formula, case, functional, remark, "formation energy (against CH4(g), NH3(g) and H2(g)) [eV]"
Me-amd adsorbed on Co(0001), "Me-amd: N,N'-dimethylacetamidinate", r²SCAN+rVV10//rev-vdW-DF2, the same calculation in rev-vdW-DF2 missed its lab check, 3.52